Simulation summary

Calculations on SrHBr (P4/nmm) with r²SCAN+rVV10 yield a net spin moment of 0.0 Bohr magnetons per atom. Calculations on Ca2AsI (R-3m, #166) with r²SCAN+rVV10 yield a net spin moment of 0.0 Bohr magnetons per atom. With r2SCAN meta-GGA, we obtain for Ca2AgTaO6 (P2_1/m, #11) a net spin moment of 0.0 Bohr magnetons per atom. Calculations on Ag2BeSiS4 (I-4, #82) with r2SCAN meta-GGA yield a net spin moment of 0.0 Bohr magnetons per atom. With r2SCAN meta-GGA, we obtain for Sc3SiTe2 (R-3m, #166) a net spin moment of 0.0 Bohr magnetons per atom. Calculations on orthorhombic HoAlO3 with r²SCANh (remark: 4f moments left out) yield a net spin moment of 0.0 Bohr magnetons per atom. With HSE06 hybrid DFT, we obtain for perovskite LaInO3 a net spin moment of 0.0 Bohr magnetons per atom. Calculations on NaTi(HPO4)(PO4) (Pc, #7) with r²SCAN+U yield a net spin moment of 0.0 Bohr magnetons per atom.